Q: What does RPBE on r2SCAN geometries give for dissolved Hf in Ta2C [P-3m1] (rich limits set by the pure elements or spontaneous vacancies, ignoring other compounds) (remark: the same calculation in r2SCAN missed its lab check)?
A: The activation energy for Ta-vacancy-mediated diffusion at equilibrium under Ta-rich conditions, referenced to the most stable site is 8.30 eV and the activation energy for Ta-vacancy-mediated diffusion at equilibrium under C-rich conditions, referenced to the most stable site is 7.31 eV.

Task: estimate the optB86b-vdW on r2SCAN geometries result for Y in solid solution in trigonal ditantalum nitride [P-31m] (rich limits from the elemental reference phases or the onset of spontaneous vacancy formation, neglecting secondary compound phases) (remark: the same calculation in r2SCAN missed its lab check).
Answer: activation energy for Ta-vacancy-mediated diffusion at equilibrium under Ta-rich conditions, referenced to the most stable site 6.15 eV and activation energy for Ta-vacancy-mediated diffusion at equilibrium under N-rich conditions, referenced to the most stable site 4.60 eV